1. Ra2HgO2I2 [C2/m]: r²SCAN shifted to the HSE06 gap with spin–orbit coupling energy at which direct absorption first reaches 1 per micrometre 4.10 eV, computed optical absorption onset relative to Eg 0.18 eV, energy at which direct absorption first reaches 10 per micrometre 4.80 eV, α_direct at λ = 589 nm 0.00 per μm, limiting efficiency of a 0.5-micrometre-thick solar cell based on the direct absorption spectrum 0.0 %
2. Al(SH)S [Pm, no. 6]: r²SCAN+rVV10 shifted to the HSE06 gap energy at which direct absorption first reaches 1 per micrometre 4.91 eV, computed optical absorption onset relative to Eg 0.27 eV, energy at which direct absorption first reaches 10 per micrometre 5.44 eV, α_direct at λ = 589 nm 0.00 per μm, limiting efficiency of a 0.5-micrometre-thick solar cell based on the direct absorption spectrum 0.0 %
3. NiTiO3 [P1]: r²SCAN+U shifted to the HSE06 gap energy at which direct absorption first reaches 1 per micrometre 3.36 eV, computed optical absorption onset relative to Eg 0.56 eV, energy at which direct absorption first reaches 10 per micrometre 4.37 eV, α_direct at λ = 589 nm 0.00 per μm, limiting efficiency of a 0.5-micrometre-thick solar cell based on the direct absorption spectrum 2.0 %
4. ErBr3 [C2/m]: r²SCAN+rVV10 shifted to the HSE06 gap (remark: 4f levels left out) energy at which direct absorption first reaches 1 per micrometre 5.32 eV, computed optical absorption onset relative to Eg 0.40 eV, energy at which direct absorption first reaches 10 per micrometre 5.54 eV, α_direct at λ = 589 nm 0.00 per μm, limiting efficiency of a 0.5-micrometre-thick solar cell based on the direct absorption spectrum 0.0 %
5. Na2BeF4 [P21/c, no. 14]: r²SCAN shifted to the HSE06 gap energy at which direct absorption first reaches 1 per micrometre 9.50 eV, computed optical absorption onset relative to Eg 0.28 eV, energy at which direct absorption first reaches 10 per micrometre 9.92 eV, α_direct at λ = 589 nm 0.00 per μm, limiting efficiency of a 0.5-micrometre-thick solar cell based on the direct absorption spectrum 0.0 %
6. Li3NbO4 [Pmn21, no. 31]: r²SCAN shifted to the HSE06 gap energy at which direct absorption first reaches 1 per micrometre 7.12 eV, computed optical absorption onset relative to Eg 0.17 eV, energy at which direct absorption first reaches 10 per micrometre 7.15 eV, α_direct at λ = 589 nm 0.00 per μm, limiting efficiency of a 0.5-micrometre-thick solar cell based on the direct absorption spectrum 0.0 %
7. CuC2S2O6F6 [P-1, no. 2]: r²SCAN+rVV10 shifted to the HSE06 gap energy at which direct absorption first reaches 1 per micrometre 4.11 eV, computed optical absorption onset relative to Eg 0.03 eV, energy at which direct absorption first reaches 10 per micrometre 5.10 eV, α_direct at λ = 589 nm 0.00 per μm, limiting efficiency of a 0.5-micrometre-thick solar cell based on the direct absorption spectrum 0.0 %
8. Fe3(PO4)2·8H2O [C2/m]: r²SCAN+U+rVV10 shifted to the HSE06 gap energy at which direct absorption first reaches 1 per micrometre 5.45 eV, computed optical absorption onset relative to Eg 1.55 eV, energy at which direct absorption first reaches 10 per micrometre 6.78 eV, α_direct at λ = 589 nm 0.00 per μm, limiting efficiency of a 0.5-micrometre-thick solar cell based on the direct absorption spectrum 0.0 %
9. Ba3DyRhO6 [R-3c, no. 167]: r²SCAN shifted to the HSE06 gap (remark: 4f levels left out) energy at which direct absorption first reaches 1 per micrometre 3.91 eV, computed optical absorption onset relative to Eg 0.07 eV, energy at which direct absorption first reaches 10 per micrometre 4.13 eV, α_direct at λ = 589 nm 0.00 per μm, limiting efficiency of a 0.5-micrometre-thick solar cell based on the direct absorption spectrum 0.1 %
10. C2H2N10Rb2 [P21/c]: r²SCAN+rVV10 shifted to the HSE06 gap energy at which direct absorption first reaches 1 per micrometre 5.67 eV, computed optical absorption onset relative to Eg 0.05 eV, energy at which direct absorption first reaches 10 per micrometre 5.71 eV, α_direct at λ = 589 nm 0.00 per μm, limiting efficiency of a 0.5-micrometre-thick solar cell based on the direct absorption spectrum 0.0 %
11. Ba2AlTaO6 [R-3m, no. 166]: r²SCAN shifted to the HSE06 gap energy at which direct absorption first reaches 1 per micrometre 5.44 eV, computed optical absorption onset relative to Eg 0.56 eV, energy at which direct absorption first reaches 10 per micrometre 5.87 eV, α_direct at λ = 589 nm 0.00 per μm, limiting efficiency of a 0.5-micrometre-thick solar cell based on the direct absorption spectrum 0.0 %
12. Bi6HfO8(PO4)2 [C2, no. 5]: r²SCAN shifted to the HSE06 gap with spin–orbit coupling energy at which direct absorption first reaches 1 per micrometre 3.87 eV, computed optical absorption onset relative to Eg 0.10 eV, energy at which direct absorption first reaches 10 per micrometre 4.52 eV, α_direct at λ = 589 nm 0.00 per μm, limiting efficiency of a 0.5-micrometre-thick solar cell based on the direct absorption spectrum 0.1 %
13. CeMo2O8 [P-3m1, no. 164]: r²SCAN+rVV10 shifted to the HSE06 gap energy at which direct absorption first reaches 1 per micrometre 3.78 eV, computed optical absorption onset relative to Eg 0.12 eV, energy at which direct absorption first reaches 10 per micrometre 3.83 eV, α_direct at λ = 589 nm 0.00 per μm, limiting efficiency of a 0.5-micrometre-thick solar cell based on the direct absorption spectrum 0.4 %
14. C13H20O7 [P21, no. 4]: r²SCAN+rVV10 shifted to the HSE06 gap energy at which direct absorption first reaches 1 per micrometre 6.26 eV, computed optical absorption onset relative to Eg 0.05 eV, energy at which direct absorption first reaches 10 per micrometre 6.35 eV, α_direct at λ = 589 nm 0.00 per μm, limiting efficiency of a 0.5-micrometre-thick solar cell based on the direct absorption spectrum 0.0 %
15. Cs2MnBr4 [Pnma]: r²SCAN+U+rVV10 shifted to the HSE06 gap energy at which direct absorption first reaches 1 per micrometre 5.07 eV, computed optical absorption onset relative to Eg 0.29 eV, energy at which direct absorption first reaches 10 per micrometre 5.80 eV, α_direct at λ = 589 nm 0.00 per μm, limiting efficiency of a 0.5-micrometre-thick solar cell based on the direct absorption spectrum 0.0 %
16. Mg14ZnFeO16 [P4/mmm]: r²SCAN+U shifted to the HSE06 gap energy at which direct absorption first reaches 1 per micrometre 4.98 eV, computed optical absorption onset relative to Eg 1.40 eV, energy at which direct absorption first reaches 10 per micrometre 5.64 eV, α_direct at λ = 589 nm 0.00 per μm, limiting efficiency of a 0.5-micrometre-thick solar cell based on the direct absorption spectrum 0.0 %
17. MgBrCl [C2/m]: r²SCAN+rVV10 shifted to the HSE06 gap energy at which direct absorption first reaches 1 per micrometre 6.10 eV, computed optical absorption onset relative to Eg 0.06 eV, energy at which direct absorption first reaches 10 per micrometre 7.08 eV, α_direct at λ = 589 nm 0.00 per μm, limiting efficiency of a 0.5-micrometre-thick solar cell based on the direct absorption spectrum 0.0 %
18. CsMnPuI6 [P312, no. 149]: r²SCAN+U+rVV10 shifted to the HSE06 gap energy at which direct absorption first reaches 1 per micrometre 3.67 eV, computed optical absorption onset relative to Eg 0.78 eV, energy at which direct absorption first reaches 10 per micrometre 5.02 eV, α_direct at λ = 589 nm 0.00 per μm, limiting efficiency of a 0.5-micrometre-thick solar cell based on the direct absorption spectrum 0.8 %
19. CaFe2SnO6 [R3, no. 146]: r²SCAN+U shifted to the HSE06 gap energy at which direct absorption first reaches 1 per micrometre 3.73 eV, computed optical absorption onset relative to Eg 0.16 eV, energy at which direct absorption first reaches 10 per micrometre 3.86 eV, α_direct at λ = 589 nm 0.00 per μm, limiting efficiency of a 0.5-micrometre-thick solar cell based on the direct absorption spectrum 0.4 %
20. Zn3V2TeO10 [P21/c, no. 14]: r²SCAN shifted to the HSE06 gap energy at which direct absorption first reaches 1 per micrometre 4.28 eV, computed optical absorption onset relative to Eg 0.01 eV, energy at which direct absorption first reaches 10 per micrometre 4.60 eV, α_direct at λ = 589 nm 0.00 per μm, limiting efficiency of a 0.5-micrometre-thick solar cell based on the direct absorption spectrum 0.0 %
21. Cs3RbCd2Cl8 [P-3m1]: r²SCAN+rVV10 shifted to the HSE06 gap energy at which direct absorption first reaches 1 per micrometre 5.55 eV, computed optical absorption onset relative to Eg 0.02 eV, energy at which direct absorption first reaches 10 per micrometre 6.17 eV, α_direct at λ = 589 nm 0.00 per μm, limiting efficiency of a 0.5-micrometre-thick solar cell based on the direct absorption spectrum 0.0 %
22. C9H14F6N3P [P-1, no. 2]: r²SCAN+rVV10 shifted to the HSE06 gap energy at which direct absorption first reaches 1 per micrometre 5.78 eV, computed optical absorption onset relative to Eg 0.02 eV, energy at which direct absorption first reaches 10 per micrometre 6.01 eV, α_direct at λ = 589 nm 0.00 per μm, limiting efficiency of a 0.5-micrometre-thick solar cell based on the direct absorption spectrum 0.0 %
23. Sr3MnSn2O9 [P-3m1]: r²SCAN+U shifted to the HSE06 gap energy at which direct absorption first reaches 1 per micrometre 3.35 eV, computed optical absorption onset relative to Eg 0.78 eV, energy at which direct absorption first reaches 10 per micrometre 3.69 eV, α_direct at λ = 589 nm 0.00 per μm, limiting efficiency of a 0.5-micrometre-thick solar cell based on the direct absorption spectrum 2.0 %
24. C7H7ClN2 [Cc, no. 9]: r²SCAN+rVV10 shifted to the HSE06 gap energy at which direct absorption first reaches 1 per micrometre 4.53 eV, computed optical absorption onset relative to Eg 0.17 eV, energy at which direct absorption first reaches 10 per micrometre 4.57 eV, α_direct at λ = 589 nm 0.00 per μm, limiting efficiency of a 0.5-micrometre-thick solar cell based on the direct absorption spectrum 0.0 %